1. baddeleyite (zirconium(IV) oxide), N incorporated on the O sublattice paired with Sc incorporated on the Zr sublattice (N(O)–Sc(Zr)), charge +1, spin 1/2, on the O site with 3 Zr at a mean 2.09 Å, about C1 symmetry, nucleus: Zr with 7 O at 2.08 to 2.28 Å, 3.14 Å from the atom with the most spin: PBEsol on HSE06 geometries (remark: the isotropic part lacks core polarization) b(⁹¹Zr) (axial hf coupling, A∥ = a + 2b) -2.24 MHz
2. HfZrO4 (Pc), F on O's site next to F on O's site, polar orthorhombic phase, Hf and Zr in alternate (001) planes, charge -1, spin 1/2, on the O site with 1 Hf and 2 Zr at a mean 2.11 Å and the O site with 1 Hf and 2 Zr at a mean 2.11 Å, about C1 symmetry, nucleus: Zr with 5 O at 2.17 to 2.80 Å and 2 F at 2.20 to 2.32 Å, with the most spin: HSE06 (remark: hardly checked against measurements for such a metal; this charge is never the stable one; the orbital term is left out, and may be large; the isotropic part lacks core polarization) b(⁹¹Zr) (axial hf coupling, A∥ = a + 2b) -13.2 MHz